DFT results

Within PBEsol+SOC, Ru2Ni2Cu2AlGa (space group P4mm, No. 99) is found to have a density of states within about 0.2 eV of the Fermi energy of 0.997 states/eV per atom. Fe4Ir (space group I4/m, No. 87) was studied in DFT (PBEsol), where its density of states within about 0.2 eV of the Fermi energy equals 0.961 states/eV per atom, its electron spin polarization in an energy window around EF equals 3.31 % and its maximum local spin moment equals 2.425 μ_B. Within rSCAN, Ti5Si (space group R32) (at 5 GPa) is found to have a density of states within about 0.2 eV of the Fermi energy of 0.796 states/eV per atom. Within AM05, Hf2Mn (space group I4/mmm) (on the lattice of Ta2Mn) is found to have a density of states within about 0.2 eV of the Fermi energy of 1.222 states/eV per atom and an average band velocity magnitude at EF of 2.867 10⁵ m/s. Within r2SCAN meta-GGA, GaAlNSb (space group P3m1, No. 156) is found to have a density of states within about 0.2 eV of the Fermi energy of 0.290 states/eV per atom. Ta3MoC4 (space group I4/mmm, No. 139) was studied in r²SCAN+SOC, where its density of states within about 0.2 eV of the Fermi energy equals 0.390 states/eV per atom. Ru2B3 (space group P63/mmc, No. 194) (+3.38% shear, axes [11-20] and [0001]) was studied in DFT-LDA, where its density of states within about 0.2 eV of the Fermi energy equals 0.210 states/eV per atom. Pt7Cu (space group Fm-3m, No. 225) (biaxially strained by +3% in the (001) plane) was studied in rMS-RPBEl, where its density of states within about 0.2 eV of the Fermi energy equals 1.274 states/eV per atom. Within r2SCAN meta-GGA, Ti5Mo4Ru (space group P4/mmm, No. 123) is found to have a density of states within about 0.2 eV of the Fermi energy of 1.296 states/eV per atom. Within rev-vdW-DF2, PdPbS4 (space group P2/m, No. 10) is found to have a density of states within about 0.2 eV of the Fermi energy of 0.350 states/eV per atom. RhAu8 (space group I4/mmm) (+1.5% uniaxial strain along [001]) was studied in SOGGA, where its density of states within about 0.2 eV of the Fermi energy equals 0.481 states/eV per atom, its strain energy equals 0.300 meV per atom and its uniaxial stress σ (positive in tension) equals 0.706 GPa. Ni2AgCu5 (space group C2/m, No. 12) was studied in HSE06 hybrid DFT, where its density of states within about 0.2 eV of the Fermi energy equals 0.239 states/eV per atom, its electron spin polarization in an energy window around EF equals -14.72 % and its maximum local spin moment equals 0.871 μ_B.